First-principles data

Within r2SCAN + spin-orbit coupling, AsSe2 (P21, no. 4) is found to have a spin-splitting energy ΔE (VB) of 7 meV and a conduction-band spin splitting Δc of 0.00 meV.

Rb2Zn3PtF12 (R-3m) was studied in r2SCAN + spin-orbit coupling, where its spin-splitting energy ΔE (VB) equals 0.00 meV, its linear-in-k valence-band spin-splitting parameter equals 0.00 eV Å, its conduction-band spin splitting Δc equals 0.00 meV and its spin-splitting coefficient αCB equals 0.00 eV Å.

RbBe4(BO3)3 (Pnma, no. 62) was studied in r2SCAN + spin-orbit coupling, where its spin-splitting energy ΔE (VB) equals 0.00 meV, its linear-in-k valence-band spin-splitting parameter equals 0.00 eV Å, its conduction-band spin splitting Δc equals 0.00 meV and its spin-splitting coefficient αCB equals 0.00 eV Å.

AlWReO8 (P3m1, no. 156) was studied in r2SCAN + spin-orbit coupling, where its spin-splitting energy ΔE (VB) equals 0.00 meV, its conduction-band spin splitting Δc equals 82 meV and its spin-splitting coefficient αCB equals 0.32 eV Å.

SrB2Se4 (R-3) was studied in r2SCAN + spin-orbit coupling, where its spin-splitting energy ΔE (VB) equals 0.00 meV, its linear-in-k valence-band spin-splitting parameter equals 0.00 eV Å, its conduction-band spin splitting Δc equals 0.00 meV and its spin-splitting coefficient αCB equals 0.00 eV Å.

ZnH4C4O4 (C2, no. 5) was studied in r2SCAN + spin-orbit coupling, where its spin-splitting energy ΔE (VB) equals 0.00 meV and its conduction-band spin splitting Δc equals 1 meV.

Ba2PtSe (P4/mmm) was studied in r2SCAN + spin-orbit coupling, where its spin-splitting energy ΔE (VB) equals 0.00 meV, its linear-in-k valence-band spin-splitting parameter equals 0.00 eV Å, its conduction-band spin splitting Δc equals 0.00 meV and its spin-splitting coefficient αCB equals 0.00 eV Å.

CsSrBi (P4/nmm, no. 129) was studied in r2SCAN + spin-orbit coupling, where its spin-splitting energy ΔE (VB) equals 0.00 meV, its linear-in-k valence-band spin-splitting parameter equals 0.00 eV Å, its conduction-band spin splitting Δc equals 0.00 meV and its spin-splitting coefficient αCB equals 0.00 eV Å.

Within r2SCAN + spin-orbit coupling, Rb2PbThSe4 (P2/m) is found to have a spin-splitting energy ΔE (VB) of 0.00 meV, a linear-in-k valence-band spin-splitting parameter of 0.00 eV Å, a conduction-band spin splitting Δc of 0.00 meV and a spin-splitting coefficient αCB of 0.00 eV Å.

Within r2SCAN + spin-orbit coupling, C14H10O4N2 (P-1) is found to have a spin-splitting energy ΔE (VB) of 0.00 meV, a linear-in-k valence-band spin-splitting parameter of 0.00 eV Å, a conduction-band spin splitting Δc of 0.00 meV and a spin-splitting coefficient αCB of 0.00 eV Å.

C6H5Cl2N (P21/c, no. 14) was studied in r2SCAN + spin-orbit coupling, where its spin-splitting energy ΔE (VB) equals 0.00 meV, its linear-in-k valence-band spin-splitting parameter equals 0.00 eV Å, its conduction-band spin splitting Δc equals 0.00 meV and its spin-splitting coefficient αCB equals 0.00 eV Å.

C3H6F3O3SSe2 (P-1) was studied in r2SCAN + spin-orbit coupling, where its spin-splitting energy ΔE (VB) equals 0.00 meV, its linear-in-k valence-band spin-splitting parameter equals 0.00 eV Å, its conduction-band spin splitting Δc equals 0.00 meV and its spin-splitting coefficient αCB equals 0.00 eV Å.

Within r2SCAN + spin-orbit coupling, MoTe2 (P-6m2, no. 187) is found to have a spin-splitting energy ΔE (VB) of 230 meV and a conduction-band spin splitting Δc of 15 meV.

Sr5Nb4O15 (P-3m1, no. 164) was studied in r2SCAN + spin-orbit coupling, where its spin-splitting energy ΔE (VB) equals 0.00 meV, its linear-in-k valence-band spin-splitting parameter equals 0.00 eV Å, its conduction-band spin splitting Δc equals 0.00 meV and its spin-splitting coefficient αCB equals 0.00 eV Å.

K3AuSn4 (Pmmn, no. 59) was studied in r2SCAN + spin-orbit coupling, where its spin-splitting energy ΔE (VB) equals 0.00 meV, its linear-in-k valence-band spin-splitting parameter equals 0.00 eV Å, its conduction-band spin splitting Δc equals 0.00 meV and its spin-splitting coefficient αCB equals 0.00 eV Å.

Within r2SCAN + spin-orbit coupling, Pd(SeO3)2 (P21/c) is found to have a spin-splitting energy ΔE (VB) of 0.00 meV, a linear-in-k valence-band spin-splitting parameter of 0.00 eV Å, a conduction-band spin splitting Δc of 0.00 meV and a spin-splitting coefficient αCB of 0.00 eV Å.

K3MnN3 (C2/m, no. 12) was studied in r2SCAN + spin-orbit coupling, where its spin-splitting energy ΔE (VB) equals 0.00 meV, its linear-in-k valence-band spin-splitting parameter equals 0.00 eV Å, its conduction-band spin splitting Δc equals 0.00 meV and its spin-splitting coefficient αCB equals 0.00 eV Å.

Li4RaP2 (R-3m) was studied in r2SCAN + spin-orbit coupling, where its spin-splitting energy ΔE (VB) equals 0.00 meV, its linear-in-k valence-band spin-splitting parameter equals 0.00 eV Å, its conduction-band spin splitting Δc equals 0.00 meV and its spin-splitting coefficient αCB equals 0.00 eV Å.

Within r2SCAN + spin-orbit coupling, Zn2SiS4 (I-42m) is found to have a spin-splitting energy ΔE (VB) of 0.00 meV and a conduction-band spin splitting Δc of 0.00 meV.

cuspidine (Ca4Si2O7F2) was studied in r2SCAN + spin-orbit coupling, where its spin-splitting energy ΔE (VB) equals 0.00 meV, its linear-in-k valence-band spin-splitting parameter equals 0.00 eV Å, its conduction-band spin splitting Δc equals 0.00 meV and its spin-splitting coefficient αCB equals 0.00 eV Å.

C9H11ClN2O (P-1, no. 2) was studied in r2SCAN + spin-orbit coupling, where its spin-splitting energy ΔE (VB) equals 0.00 meV, its linear-in-k valence-band spin-splitting parameter equals 0.00 eV Å, its conduction-band spin splitting Δc equals 0.00 meV and its spin-splitting coefficient αCB equals 0.00 eV Å.

Li3(TeO3)(OH) (P21/m, no. 11) was studied in r2SCAN + spin-orbit coupling, where its spin-splitting energy ΔE (VB) equals 0.00 meV, its linear-in-k valence-band spin-splitting parameter equals 0.00 eV Å, its conduction-band spin splitting Δc equals 0.00 meV and its spin-splitting coefficient αCB equals 0.00 eV Å.

C2H6Cl4STe (P21/c) was studied in r2SCAN + spin-orbit coupling, where its spin-splitting energy ΔE (VB) equals 0.00 meV, its linear-in-k valence-band spin-splitting parameter equals 0.00 eV Å, its conduction-band spin splitting Δc equals 0.00 meV and its spin-splitting coefficient αCB equals 0.00 eV Å.

Within r2SCAN + spin-orbit coupling, Zr(IO3)4 (P4/n, no. 85) is found to have a spin-splitting energy ΔE (VB) of 0.00 meV, a linear-in-k valence-band spin-splitting parameter of 0.00 eV Å, a conduction-band spin splitting Δc of 0.00 meV and a spin-splitting coefficient αCB of 0.00 eV Å.